DFT results

## aminated m-HfO₂(001) with 3.8 bridging NH₂/nm² and 3.8 bridging OH/nm², O atom (bonded to H and C, and to Hf of the surface; accepting an H bond from N, donating an H bond to O) of intact adsorbed iPrOH, surface concentration Γ = 0.95 nm⁻²
r²SCAN ΔSCF on r²SCAN+rVV10 geometries results
remark: its lab check passed, but had no case like this; the surface is metastable, as it has a lower form
binding energy E_b of the oxygen 1s level with respect to the vacuum level of the surface without adsorbates (calibrated to one measured line): 537.70 eV
ΔBE(O 1s) vs. the substrate peak: 2.99 eV
initial-state O 1s chemical shift referenced to the substrate signal: 1.74 eV
final-state contribution to the O 1s core-level shift relative to the substrate peak: 1.25 eV

## a-SiO₂-coated a-InGaZnO₄ (model structure 2), added N atom (bonded to 1 O at 1.45 Å, 1 Ga at 1.91 Å, 1 Zn at 1.96 Å and 1 In at 2.17 Å; 2.2 Å into the amorphous InGaZnO4 from the interface) at an O vacancy with added N (charge +1; 2.2 Å into the amorphous InGaZnO4 from the interface) in a stack
r²SCAN ΔSCF on HSE06 geometries results
remark: atoms' shifts narrowly missed their lab check; one small model of the interface; includes a wider rearrangement of the stack; atoms move off their sites
N 1s core-electron binding energy (CEBE) relative to E_v of amorphous InGaZnO₄, after one-point calibration to experiment: 396.93 eV

## amorphous gallium zinc oxide with an atomic Ga:Zn ratio of 5:1, Zn atom (bonded to 5 O; to 6 O without the defect; 2.72 Å from the defect) at interstitial H (charge -1; as a hydroxyl; nearest metals Ga at 2.4 Å, Ga at 2.6 Å, Zn at 2.7 Å, Ga at 3.0 Å and Ga at 3.2 Å)
r²SCAN results
remark: such values missed their lab check; a learned potential made the glass; metals trap two of the electrons; includes a lasting rearrangement of the glass
⁶⁷Zn NMR quadrupolar coupling parameter C_Q: 19.6 MHz
quadrupolar asymmetry: 0.24

## two-dimensional WS₂ monolayer, one impact of a neutral 5 eV H atom, normal incidence, on a line 0.49 Å from S at the top and 1.42 Å from W 1.6 Å below the top, slab at 0 K, depth measured down from the highest host atom, negative above it
r²SCAN molecular dynamics results
remark: one trajectory, not a mean
projectile depth in the 0.3 fs snapshot: -2.96 angstrom
projectile depth in the 2.3 fs snapshot: -2.33 angstrom
projectile depth in the 4.3 fs snapshot: -1.70 angstrom
projectile depth in the 6.4 fs snapshot: -1.07 angstrom
projectile depth in the 7.8 fs snapshot: -0.78 angstrom
projectile depth in the 9.2 fs snapshot: -0.82 angstrom

## an extra Ir atom in amorphous La2Si2O7, charge +3, Fermi level at mid-gap, mean over cells' lowest sites
r²SCAN+rVV10 on r²SCAN geometries results
remark: not checked against measurements; a learned potential made the glass
heat of solution relative to bulk Ir: 4.55 eV
solution energy relative to a free Ir atom: -3.03 eV

## anatase-type TiO₂ with a clean exposed (101) plane, ordered monolayer of the carboxylic acid C12H25NO2 (R-COOH → RCOO* + H*, R = 11-aminoundecyl, H* on a surface anion), surface density 5.17 molecules per nm², 2 in each cell
optB88-vdW on rev-vdW-DF2 geometries results
remark: not checked against measurements
SAM formation energy per molecule vs the unfunctionalized surface and gas-phase precursor (negative if exothermic): -2.72 eV

## TaN (Fm3̄m, No. 225), freestanding nanowire (growth direction [100], diameter 0.99 nm), 32 atoms per unit cell, composition Ta₁₆N₁₆, T = 300 K, transport along the wire axis
PBEsol on rescaled r²SCAN geometries results
remark: not checked against measurements; functionals differ widely on its moments
Sharvin conductance at a Fermi-level offset of -0.2 eV: 8.99 G₀
Sharvin conductance at a Fermi-level offset of -0.1 eV: 8.54 G₀
Sharvin conductance at a Fermi-level offset of +0.1 eV: 8.28 G₀
Sharvin conductance at a Fermi-level offset of +0.2 eV: 7.37 G₀

## wurtzite ZnO (P6₃mc, No. 186), N_O-Liᵢ, charge +1, spin 1/2, about Cs symmetry, nucleus: O with 1 Li at 1.92 Å and 4 Zn at 2.02 to 2.08 Å, 3.03 Å from the atom with the most spin, mean of 2 alike
DD-PBE0 on HSE06 geometries results
¹⁷O Fermi contact term: -6.24 MHz
anisotropic part b of the ¹⁷O hyperfine interaction (A∥ = a_iso + 2b): -3.78 MHz
¹⁷O nuclear quadrupole coupling e²Qq/h: 0.35 MHz
net unpaired spin inside the atomic Voronoi polyhedron: 0.020 electrons

## TiCp2(NH) adsorbed on N/Ti-terminated TiN(100)
RPBE//rev-vdW-DF2 results
remark: the same calculation in rev-vdW-DF2 missed its lab check
formation energy w.r.t. Ti(s) + CH₄(g) + NH₃(g) + H₂(g): 11.83 eV

## Ta(NtBu)(NEt2)3 adsorbed on hydroxylated β-Ga2O3(010), with 5.8 terminal OH and 5.8 bridging OH per nm², coverage 0.49 per nm², reacted: TaC16H40N4 (with H from the surface, on O)
rev-vdW-DF2//r²SCAN+rVV10 results
remark: not checked against measurements; other products may be lower
reactive adsorption energy from the gas (negative if exothermic): -1.62 eV

## cuprite Cu₂O, point defect Mg_Cu, net magnetization 0 μB (q = +1), 1 μB (q = 0)
DD-r²SCAN results
remark: it has rearranged away from the named sites; such values missed their lab check
vertical PL energy, conduction band electron captured by the defect at q = +1: 0.52 eV
vertical electron photoionization energy of the defect in charge state 0: 0.80 eV
vertical emission energy for recombination of a valence band hole with the defect in charge state 0: 1.34 eV
E_opt (vertical), hole photoionization to the valence band from charge +1: 1.63 eV

## alpha-GaN, Nᵢ-Nᵢ, charge 0, C1 symmetry, local vibrational mode: the 5th highest of 7 found about its light atoms, shared by the defect's N and N, in a phonon gap
r²SCAN results
mode kinetic energy fraction on the second of the defect's two N atoms: 0.40
fraction of the mode's kinetic energy on a nearby N atom: 0.30
fraction of the mode's kinetic energy on one of the two N atoms of the defect: 0.12
fraction of the mode's kinetic energy on a Ga atom 2.03 Å from the defect's N atom: 0.04
angle of the mode eigenvector to the crystallographic c axis at the second of the defect's two nitrogen atoms: 68 °